First-principles data

With r²SCAN, we obtain for regular network Zn-O bond near the interface of a-In$_{3}$GaZn$_{2}$O$_{8}$ with an a-Al$_{2}$O$_{3}$ overlayer (0.6 Å into the amorphous In3GaZn2O8 from interface 2, total charge 0, reaction: Zn-O + H2 → Zn-H + H-O) (remark: one path at one site in one model; may include a change elsewhere in the stack; the reactants have a lower arrangement; not checked against measurements) an initial-state energy, E$_{IS}$, with the lone neutral site and H$_{2}$ in the gas phase as the energy zero of 1.65 eV.

Calculations on the gas-phase dissociative ionization e⁻ + GaEt → Ga + C2H5⁺ + 2 e⁻ with B2GP-PLYP-D3(BJ)//ωB97X-D3(BJ) (remark: not checked against measurements) yield a 0 K thermochemical limit for the reaction of 10.49 eV.

With r²SCAN+rVV10 with PBEsol's Born charges and ε∞, we obtain for F-doped anatase TiO$_{2}$ with 4 F substituting for O and 1 titanium vacancy per 16 formula units (lowest-energy configuration found, relaxed to zero stress, space group C2, parent anatase axes with a ≤ b, single domain at 0 K and constant strain) (remark: this method missed its lab check) an average static dielectric constant of 45.5, an ε$_{s}$ along a of 56.2, a b-axis static dielectric constant of 56.2 and a static relative permittivity along the c axis of 24.2.

Calculations on SiH3 adsorbed on bare RuAl(110) (coverage 1.00 per nm², intact) with r²SCAN+rVV10 (remark: partly dissociated, with a bond stretched by over 18%; at best metastable, as a reacted form is lower in r2SCAN+rVV10) yield a shortest Si-Ru bond length between adsorbate and surface of 2.58 Å, a shortest Si-Al bond length between adsorbate and surface of 2.60 Å, a shortest H-Ru bond length between adsorbate and surface of 1.69 Å and a largest Δd(Si-H) on adsorption of 0.275 Å.

With PBEsol on rescaled r²SCAN geometries, we obtain for a free-standing [0001] nanowire (d = 0.65 nm) of niobium disilicide (NbSi$_{2}$) in P6$_{2}$22 (wire stoichiometry Nb$_{5}$Si$_{10}$, 15 atoms in the 1D unit cell) (remark: not checked against measurements; partly reconstructed from the ideal cut) an energy per atom relative to the bulk crystal at 0 K of 1.219 eV per atom and an effective surface energy γ$_{eff}$ at 0 K (excess energy per nominal area) of 2.19 J/m^2.

Calculations on a gain peak (mostly the antisymmetric C-H stretch of CH3 bonded to Si) in the infrared difference spectrum (after less before, reacting groups only, field normal to the surface, 20 cm-1 line width) of the step O-H* + SiMe2(NMe2)2 → O-SiMe2(NMe2)* + HNMe2 on α-cristobalite SiO2(101) with 4.9 single silanols per nm² (1.6 nm² cell) with r²SCAN+rVV10 (remark: such values missed their lab check in r2SCAN+rVV10; the product may have lower forms) yield a harmonic wavenumber of 3101 1/cm.

Calculations on an O atom (bonded to 1 In and 3 Zn; 3.60 Å from the defect) at interstitial H (charge +1; as a hydroxyl; nearest metals Zn at 2.3 Å, Zn at 2.4 Å, Zn at 2.5 Å, Zn at 2.6 Å and Zn at 2.7 Å) in a-In-Zn-O (cation ratio In:Zn = 1:3) with LAK on r²SCAN geometries (remark: such values missed their lab check; a learned potential made the glass) yield a NQCC C_Q for ¹⁷O of 2.52 MHz.

With r²SCAN+rVV10, we obtain for the reaction [C6H4N3]* + HfCp(NMe2)3 → NMe2* + [C6H4N3]Hf(C5H5)(NMe2)2 (HfCp(NMe2)3 = (cyclopentadienyl)tris(dimethylamido)hafnium) at a full inhibitor layer of benzotriazole (bound by benzotriazole + NH2* → C6H4N3* + NH3; 3.4 per nm²), less one molecule per cell, on amorphous Si3N4 with 4.3 NH2 and 4.3 NH per nm² (1.16 nm² cell) (remark: not checked against measurements; its edge-sharing tetrahedra may be unusually reactive; one patch of a glass that a learned potential made; the slab has a lower form) an energy of the transition state with respect to the separated reactants of 1.40 eV, an E$_{a}$ from the adsorbed state of 2.39 eV, a ΔE$_{r}$ for forming the adsorbed products from the non-interacting reactants of -1.83 eV and a ΔE$_{r}$ for non-interacting reactants going to non-interacting products of -0.74 eV.

Calculations on a Zr atom (bonded to 4 N) of gaseous tetrakis(ethylmethylamido)zirconium (Zr(NEtMe)4) (single molecule in vacuum) with HSE06 ΔSCF on r²SCAN+rVV10 geometries (remark: its lab check passed, but lacked some of these elements; less sure for a transition metal in a compound) yield a XPS chemical shift of Zr 3d5/2 vs. Zr bonded to 4 Cl in ZrCl$_{4}$(g) of -4.20 eV.

Calculations on the reaction Rh(acac)(cod)(g) + 53/4 O2(g) → Rh(s) + 13 CO2(g) + 7 H2(g) + 5/2 H2O(g) (acac: acetylacetonate, cod: 1,5-cyclooctadiene) with optB88-vdW//rev-vdW-DF2 (remark: this method missed its lab check, putting depositions too far uphill) yield an E$_{elec}$(products) − E$_{elec}$(reactants) of -52.20 eV, a ΔG$_{rxn}$ (200 °C, each gas at 1 bar) of -58.08 eV, a ΔG$_{rxn}$ (300 °C, each gas at 1 bar) of -59.09 eV and a ΔG$_{rxn}$ (400 °C, each gas at 1 bar) of -60.13 eV.

With LAK on r²SCAN geometries, we obtain for an O atom (bonded to 2 Ga at 1.78 to 1.80 Å) in a-In–Ga–Zn–O with cation ratio In:Ga:Zn = 3:1:1 (undefected host, quenched structure no. 3) (remark: such values missed their lab check; a learned potential made the glass; the sign means little, as η is near 1) a NQCC C_Q for ¹⁷O of 4.83 MHz.

With r²SCAN, we obtain for germanium (Ge) in Fd$\bar{3}$m ([100] tensile test at a constant confining pressure of 8 GPa, other stresses relaxed, stress and strain measured from the hydrostatically compressed state) (remark: on a k-mesh that may miss the band edges; past the first instability in r2SCAN) a computed band gap at 22.5% tensile strain of 0.00 eV, a computed band gap at 23.5% tensile strain of 0.00 eV, a computed band gap at 25% tensile strain of 0.00 eV and a computed band gap at 27.5% tensile strain of 0.00 eV.

Calculations on an isolated N adatom on Ru(0001) with RPBE (remark: the same calculation in r2SCAN+rVV10 missed its lab check on barriers) yield a hopping barrier along the easiest diffusion direction of 0.850 eV.

With r²SCAN, we obtain for the point defect $\mathrm{In_{Ti}}$ in tetragonal lead titanate (remark: this charge state isn't settled) a Bader charge of the In atom in charge state +1 of 1.98 e.

With r²SCAN, we obtain for an O atom (bonded to 2 In and 1 Ga; 3.15 Å from the defect) at interstitial H (charge -1; as H on metal; nearest metals In at 1.9 Å, In at 2.3 Å, Ga at 3.2 Å, In at 3.2 Å and In at 3.3 Å) in reduced-density amorphous InGaZnO$_{4}$ (ρ = 5.53 g cm⁻³) (remark: not checked against measurements; a learned potential made the glass; usually not the lowest form at this charge; without the cell's charged background, about 0.2 eV higher per unit of positive charge; with the core hole its sign may differ) an initial-state O 1s core-level shift (CLS) from the mean O binding energy in the defect-free film of -0.50 eV and an initial-state O 1s core-level binding energy shift relative to the same atom in the defect-free structure of -0.18 eV.

Calculations on the ($\mathrm{Ga_{Si}}$ + $\mathrm{F_{C}}$) complex in 4H-silicon carbide in P6$_{3}$mc (4H polytype, charge 0, Cs symmetry, local vibrational mode: the only one, mainly a stretch of Si-F, in a phonon gap) with r²SCAN (remark: its lab check passed, but had no case like this) yield a harmonic wavenumber of 697 1/cm and a harmonic LVM frequency ω with one ³⁰Si instead of ²⁸Si at a distance of 1.65 Å from the defect F atom of 690 1/cm.

With r²SCAN-D4//ωB97X-D3(BJ), we obtain for the gas-phase dissociative ionization e⁻ + AuMe(PH3) → Au(PH3)⁺ + CH3 + 2 e⁻ (remark: not checked against measurements) a 0 K thermochemical limit for the reaction of 9.77 eV.

Calculations on [Sn(OH)$_{4}$(H$_{2}$O)$_{2}$](aq) + C$_{2}$H$_{8}$O$_{7}$P$_{2}$ ⇌ [Sn(C$_{2}$H$_{6}$O$_{7}$P$_{2}$)(OH)$_{2}$(H$_{2}$O)$_{2}$](aq) + 2 H$_{2}$O (ligand, in any protonation state: 1-hydroxyethane-1,1-diphosphonate) with ωB97M-V/SMD//B3LYP-D4 with no outer waters (remark: not checked against measurements, and ωB97M-V/SMD's mean absolute error on binding constants is 8.1 log units) yield a logarithmic equilibrium constant log K at 25 °C of 15.1 and a Δ$_{r}$G° at 25 °C of -86.1 kJ mol⁻¹.

Calculations on the ($\mathrm{H_{i}}$ + $\mathrm{B_{Ga}}$) complex in gallium arsenide (GaAs) (ground-state structure at each charge state q) with DD-r²SCAN yield a relaxation volume ΔV$_{rel}$ of the 0 charge state of -6.4 Å3, a slope of the defect formation energy versus biaxial strain in the (001) plane (tensile positive) for charge state 0 of 34 meV/%, a rate of change of the formation energy with uniaxial-stress tensile strain along [110], q = 0, lowest value over orientations of -23 meV/% and a rate of change of the formation energy with uniaxial-stress tensile strain along [110], q = 0, highest value over orientations of 57 meV/%.

Calculations on adsorbed AlBr(N(CH$_{3}$)$_{2}$)2 on the aluminum-terminated (110) surface of Al$_{3}$Ti with detailed balance with unit sticking on rev-vdW-DF2 (remark: this method missed its lab check on binding energies) yield a base-10 logarithm of the desorption rate constant in s⁻¹ at 200 °C of -9.9, a base-10 logarithm of the desorption rate constant in s⁻¹ at 300 °C of -4.7 and a base-10 logarithm of the desorption rate constant in s⁻¹ at 400 °C of -1.1.

With r²SCAN-D4//ωB97X-D3(BJ), we obtain for the gas-phase reaction Hf(CH3O)(MeCp)2(CH3) + cyclo[OSiH2OSiH2] → Hf(OSiH2OSiH2CH3)(CH3O)(MeCp)2 (second reactant: a molecular model of a siloxane ring of two Si; surface modeled: silica) (remark: not checked against measurements) a heat of reaction ΔH at 298 K of -217.6 kJ mol⁻¹.

With ωB97M-V//r²SCAN+rVV10, we obtain for AlMe2(OiPr) adsorbed on a free monolayer of MoS2, with one top S in 16 missing (coverage 0.72 × 10¹⁴ cm⁻², molecular state) (remark: not checked against measurements; counts from the monomer, though the vapour can be largely dimers) an adsorption energy (negative if bound) of -0.86 eV.

Calculations on a Ga atom (bonded to 4 O; 3.74 Å from the defect) at interstitial H (charge -1; as a hydroxyl; nearest metals Ga at 2.6 Å, In at 2.7 Å, In at 2.8 Å, In at 2.9 Å and Zn at 2.9 Å) in a-In–Ga–Zn–O with cation ratio In:Ga:Zn = 1:4:1 with LAK on r²SCAN geometries (remark: such values missed their lab check; a learned potential made the glass; metals trap two of the electrons, and in HSE06 such forms are almost never as stable as charge +1; includes a lasting rearrangement of the glass; the sign means little, as η is near 1) yield a quadrupole interaction constant C_Q of the ⁷¹Ga nucleus of -14.7 MHz.

Calculations on the loss of one H atom from adsorbed N$_{2}$H$_{4}$ to the Mo(110) surface, leaving NH$_{2}$NH* and H*, at an oxygen precoverage of 8.0 atoms per nm² (surface cell area 1.12 nm²) with harmonic transition-state theory on r²SCAN+rVV10//rev-vdW-DF2 (remark: the same calculation in rev-vdW-DF2 missed its lab check on clean surfaces' barriers; the barrier may be too high, as the path starts above the reactants' lowest state; any barrier to entering the layer is left out) yield a log₁₀ of the reaction probability per gas-surface collision at 300 °C, without blocking by the layer of 0.0.